Within PET-OMAD-S (machine-learned potential), BaCuSi2 in R-3m is found to have a bulk elastic modulus of 63 GPa.